r²SCAN, from the optical spectrum gives TiScN2 (R-3m) a Drude plasma frequency of 5.74 eV.

r²SCAN, from the optical spectrum predicts that AcB6 (P6/mmm) has a Drude plasma frequency of 3.12 eV.

PBE, from the optical spectrum predicts that Mg2Cu3Zn (R-3m) (wavelength: 633, thickness: 10) has a Drude plasma frequency of 7.45 eV.

r²SCAN, from the optical spectrum predicts that Hg5Mg6 (Ibam) has a Drude plasma frequency of 5.48 eV.